DFT results

At the r²SCAN level, a (20-1)-oriented surface of palladium telluride (Pd<sub>3</sub>Te<sub>4</sub>) (No. 12) (top layer Te, then Pd) shows a surface formation energy of 0.26 J/m2.
According to HSE, N on O's site next to Si on Al's site in alpha-Al2O3 (R-3c) has a total magnetic moment in charge state +3 of 1 μ_B, a total magnetic moment in charge state +1 of 1 μ_B, a total magnetic moment in charge state 0 of 0 μ_B and a total magnetic moment in charge state -2 of 0 μ_B.
According to HSE, a defect pair of substitutional indium and substitutional sulfur (In<sub>Ge</sub>–S<sub>Ge</sub>) in diamond-cubic Ge (No. 227) (remark: a level of In_Ge–S_Ge(-1) may be missing) has a total magnetic moment in charge state -1 of 0 μ_B.
According to r2SCAN+rVV10 with HSE06 band edges, the calcium vacancy (V<sub>Ca</sub>) in CaSrTeSe (No. 160) has a PL band width W(300 K) for electron capture by the -1 state of 0.33 eV.
According to r²SCAN, a (10-10)-oriented surface of titanium selenide (Ti<sub>3</sub>Se<sub>4</sub>) (No. 176) (top layer Se, then Se and Se) has an electron work function of 4.81 eV.
According to HSE, a defect pair of oxygen at the fluorine position and the calcium vacancy (O<sub>F</sub>–V<sub>Ca</sub>) in calcium fluoride (CaF<sub>2</sub>) (No. 225) (remark: O_F–v_Ca can rearrange into a lower defect; shallow levels aren't counted) has a q<sub>max</sub> (most positive stable charge) of 2 e.
At the r2SCAN with HSE06 band edges level, an yttrium-on-lutetium antisite defect (Y<sub>Lu</sub>) in lutetium yttrium oxide (LuY<sub>3</sub>O<sub>6</sub>) (No. 5) (at (0, 0, 0) on Wyckoff site 2a, growth optimized to form this defect) (remark: further charges may be stable) shows a formation energy for E<sub>F</sub> in the middle of the band gap of -0.09 eV.
According to r²SCAN, V<sub>2</sub>CuAg<sub>2</sub>BaO<sub>8</sub>(001) (No. 2) (top layer half a layer of Cu, then O, O, Ag, O, V, O and Ba, from the bulk band edges) has a valence band maximum below the vacuum level of 5.89 eV.
According to r²SCAN, the (101) surface of Sr2IrO4 (I4/mmm) (ending in half a plane of O over Sr) has a scalar surface stress ½ Tr f (positive if tensile) of 1.6 N/m.
According to r²SCAN, a (110)-oriented surface of calcium gallium phosphide (Ca<sub>3</sub>Ga<sub>2</sub>P<sub>4</sub>) (No. 15) (top layer P, then Ga) has a scalar surface stress ½ Tr f (positive if tensile) of 0.9 N/m.
According to r2SCAN with HSE06 band edges, barium at the silicon position (Ba<sub>Si</sub>) in 3C-SiC (Δμ at the growth limit of lowest defect ΔH<sub>f</sub>) has a formation energy in the +3 charge state with the Fermi level at the valence band maximum of 8.54 eV, a formation energy in the +2 charge state with the Fermi level at the valence band maximum of 7.56 eV, a formation energy in the +1 charge state with the Fermi level at the valence band maximum of 8.52 eV, a formation energy in the 0 charge state with the Fermi level at the valence band maximum of 9.98 eV, a formation energy in the -1 charge state with the Fermi level at the valence band maximum of 11.89 eV and a formation energy in the -2 charge state with the Fermi level at the valence band maximum of 14.43 eV.
According to r²SCAN, RhSbS(210) (No. 198) (top layer 2 Sb, then 2 Rh, from the bulk band edges) has a valence band maximum below the vacuum level of 5.22 eV.
According to r²SCAN, the (100) surface of TiNbFe4 (F-43m) (ending in Ti over 2 Fe) has an electron work function of 3.71 eV.
According to r2SCAN with HSE06 band edges, cobalt at the titanium position (Co<sub>Ti</sub>) in calcium titanium nitride (Ca<sub>4</sub>TiN<sub>4</sub>) (No. 2) (Δμ at the growth limit of lowest defect ΔH<sub>f</sub>) has a formation energy in the +3 charge state with the Fermi level at the valence band maximum of -0.02 eV, a formation energy in the +2 charge state with the Fermi level at the valence band maximum of -0.05 eV, a formation energy in the +1 charge state with the Fermi level at the valence band maximum of 0.35 eV, a formation energy in the 0 charge state with the Fermi level at the valence band maximum of 1.42 eV, a formation energy in the -1 charge state with the Fermi level at the valence band maximum of 3.13 eV and a formation energy in the -2 charge state with the Fermi level at the valence band maximum of 5.51 eV.
According to r2SCAN+U, a random alloy of Ni0.875Zn0.125WO4 (P2/c) has a mean absolute spin magnetic moment within Ni atomic spheres of 1.70 μ_B.
At the DD-RSH-CAM level, a native sodium interstitial (Na<sub>i</sub>) in beta-GaNaO<sub>2</sub> shows an E(1+/0) - E<sub>VBM</sub> of 6.82 eV and an E<sub>CBM</sub> - E(1+/0) of 0.13 eV.
According to r2SCAN with HSE06 band edges, chlorine at the oxygen position (Cl<sub>O</sub>) in lanthanum yttrium oxide (La<sub>3</sub>YO<sub>6</sub>) (No. 148) (Wyckoff position 18f (0.03, 0.21, 0.41), at the chemical potential limit most favorable to the defect) has a formation energy in the +1 charge state with the Fermi level at the valence band maximum of -2.96 eV, a formation energy in the 0 charge state with the Fermi level at the valence band maximum of 1.81 eV and a formation energy in the -1 charge state with the Fermi level at the valence band maximum of 7.46 eV.
According to r2SCAN with HSE06 band edges, Fe on Zn's site in zinc-blende ZnSe (F-43m) has a no-phonon line energy for electron trapping by the defect in charge state +1 of 1.66 eV, a Franck–Condon relaxation energy on electron trapping by the +1 charge state of 0.22 eV, a ⟨ħω⟩ (e⁻ capture, initial q = +1) of 24 meV, a lower-bound Huang-Rhys factor for capture of an electron by the defect with charge +1 of 8.9, a classical barrier for electron capture by multiphonon emission at a center of charge +1 of 2.42 eV and a PL peak position for radiative electron capture by the +1 charge state of 1.44 eV.
According to RPA+ on r2SCAN's orbitals, Cl<sub>i</sub> diffusion in α-quartz GeO<sub>2</sub> (1+ charge state) (remark: this method missed its lab check) has a migration barrier along [0 0 1] of 0.91 eV.
At the r2SCAN with HSE06 band edges level, hydrogen in an interstitial position (H<sub>i</sub>) in sodium palladium oxide (Na<sub>2</sub>PdO<sub>2</sub>) (No. 71) shows a number of unpaired spins in charge state +1 of 0.00, a number of unpaired spins in charge state 0 of 1 and a number of unpaired spins in charge state -1 of 0.00.
At the r2SCAN with HSE06 band edges level, N on O's site in SrCaO2 (I41/amd) shows a number of unpaired spins in charge state +3 of 0.00, a number of unpaired spins in charge state +2 of 1, a number of unpaired spins in charge state +1 of 2, a number of unpaired spins in charge state 0 of 1 and a number of unpaired spins in charge state -1 of 0.00.
At the DD-RSH-CAM level, the tellurium vacancy (V<sub>Te</sub>) in AlScTeO<sub>6</sub> (No. 163) (remark: further charges may be stable) shows an E(2−/4−) - E<sub>VBM</sub> of 4.36 eV, an E<sub>CBM</sub> - E(2−/4−) of 2.79 eV, an E(4−/5−) - E<sub>VBM</sub> of 4.74 eV, an E<sub>CBM</sub> - E(4−/5−) of 2.41 eV, an E(5−/6−) - E<sub>VBM</sub> of 5.11 eV and an E<sub>CBM</sub> - E(5−/6−) of 2.04 eV.
At the r2SCAN with HSE06 band edges level, the arsenic vacancy (V<sub>As</sub>) in ZrCuSiAs-type ZnLaAsO (Δμ at the growth limit of lowest defect ΔH<sub>f</sub>) shows a formation energy for E<sub>F</sub> in the middle of the band gap of 0.81 eV.
According to r2SCAN+rVV10, a (30-1)-oriented surface of mercury cadmium selenide (HgCdSe<sub>2</sub>) (No. 8) (top layer half a layer of HgCdSe<sub>2</sub>, then HgCdSe<sub>2</sub>, from the bulk band edges) has an E<sub>vac</sub> − E<sub>CBM</sub> of 5.71 eV.